When RaSn₂P₂ in P4₂mc, tetragonal is calculated with r²SCAN, the volume is 31.2 Å³ per atom.